## amorphous multicomponent oxide with In, Ga and Zn cations in a mole ratio of 4:1:1, In atom (neighbours O at 2.10, 2.12, 2.14, 2.22, 2.26 and 2.28 Å; nearest metal Ga at 2.93 Å; 4.94 Å from the defect) at an O vacancy (charge +1; the missing O was bonded to 3 In and 1 Zn; nearest metals In at 2.0 Å, In at 2.3 Å, Zn at 2.4 Å, In at 2.4 Å and Zn at 3.2 Å)
HSE06 on r2SCAN geometries results
remark: a learned potential made the glass; it may ionize in a larger cell; this form is never the stable one in HSE06
net s spin on the atom (in its PAW sphere): 0.003 electrons
net p spin on the atom (in its PAW sphere): 0.002 electrons
net d spin on the atom (in its PAW sphere): 0.000 electrons